Calculations on the N–vacancy complex (N_O–Vac_O) in beta-Ga2O3 (on the O site with 4 Ga neighbours at a mean 2.01 Å and the O site with 4 Ga neighbours at a mean 2.01 Å, net spin 1 μB at charge +2 and 0 μB at charge +1, in a metastable form at charge +2) with DFT (r2SCAN) (remark: the host also self-traps holes; such barriers missed their lab check, and real ones can be far lower) yield a classical h⁺ capture barrier (CCD curve crossing, q_initial = +1) of 0.19 eV.
With HSE06 ΔSCF on r2SCAN+rVV10 geometries, we obtain for a C atom (bonded to 3 H and C; one of 4 alike) of intact adsorbed Si(OEt)4 on clean GaAs(110) surface (coverage 0.74 per nm²) (remark: its lab check passed, but had no case like this) an EB(C 1s) (adsorbate-free surface E_vac = 0, calibrated to one experimental line) of 290.43 eV.
With B3LYP-D4/C-PCM, we obtain for the second transition state in the aqueous oxidation of the Si-H bond of Si(SiH3)(OH)2-H (a cluster model of silicon) by H2O2 with F⁻ (3 further explicit waters, etchant at 1 mol/L, its parts already together, multistep oxidation; at this point: H-O forms, Si-H breaks, O-O breaks and 2 H transfers) a r(Si–H_leaving) of 1.606 Å and an absolute value of the imaginary frequency of 645 cm-1.
Calculations on a C atom (bonded to H, N and C, and to C of the surface) of intact adsorbed pyridine on diamond(100)-2×1, clean, symmetric-dimer model (coverage 0.99 per nm²) with PBEsol ΔSCF on r2SCAN+rVV10 geometries (remark: not checked against measurements) yield a core-level C 1s binding-energy shift relative to C bonded to H, N and C in gaseous pyridine of -0.41 eV.
Calculations on the band of the C-C stretch of CH bonded to two C and Ru (the 3rd highest in wavenumber of 4 such; one mode per cell) at the reacting site after the step RuCp2 → Ru(C5H5)* + C5H5* on p(2×2)-O on Ru(0001) at a quarter monolayer in hcp hollows (1.0 nm² cell) with rev-vdW-DF2 (remark: another conformer than in r2SCAN+rVV10; the product may have lower forms) yield a mean bond distance of the stretching bonds of 1.435 Å.
Calculations on the second transition state in the aqueous oxidation of the Si-Si bond of Si(OH)3-SiH2PH2 (a cluster model of phosphorus-doped silicon) by peracetic acid (3 further explicit waters, etchant at 1 mol/L, multistep oxidation; at this point: H transfer) with B3LYP-D4/C-PCM yield a Si–Si distance to the leaving group of 2.370 Å and an absolute value of the imaginary frequency of 578 cm-1.
Calculations on an Er-on-Mo substitution (Er_Mo) in α-MoTe2 with r2SCAN+rVV10 with HSE06 band edges (remark: this method missed its lab check) yield a highest stable charge state of 0.00 e.
With DD-PBE0, we obtain for an O vacancy in amorphous In-Mg oxide (In:Mg = 5:1) (mean over sites) (remark: a learned potential made the glass; not checked against measurements; leaves out sites that trap nothing, so probably too deep for the whole film; some of its traps are shallow in r2SCAN, and may ionise in a larger cell) a transition level ε(+2/0) measured down from the CBM of -0.27 eV, a thermodynamic transition level ε(+2/0) measured downwards from the CBM, after any downhill hop in each charge state of -0.44 eV and an ε(+2/0) referenced downward from E_CBM, both charge states constrained to one site of 0.01 eV.